Simulation summary

compound; case; functional; remark; result
NiSi(010) (clean surface, Pnma indexing, b = shortest axis); "surface Ni atom (bonded to 4 Si, and to Cl of the adsorbate; 0.2 Å above the adsorbate-free surface's top heavy atom) beside reacted SiMe2Cl2 (split into C2H6ClSi (on Ni and Si) and Cl (on Si)), adsorbate coverage of 0.89 per nm²"; RPBE ΔSCF on r2SCAN+rVV10 geometries; "its lab check passed, but had no case like this; the thin slab distorts; the surface is metastable, as it has a lower form; its calibration, in a metal, may not carry over; other products may be lower"; core-level Ni 2p3/2 binding energy (from the Fermi level, calibrated to one measured line) 852.79 eV
clean NiAl(110) surface; "surface Ni atom (bonded to 5 Al and 4 Ni, and to Cl of the adsorbate; 0.2 Å below the adsorbate-free surface's top heavy atom; one of 2 alike) beside reacted ClF3 (split into Cl (on Al and Ni) and 3 × F (on Al)), adsorbate coverage of 1.08 per nm²"; RPBE ΔSCF on r2SCAN+rVV10 geometries; "its lab check passed, but had no case like this; other products may be lower"; "core-level Ni 2p3/2 binding energy (from the Fermi level, calibrated to one measured line) 852.31 eV; core-level Ni 2p3/2 binding-energy shift (relative to the substrate's own line) -0.57 eV"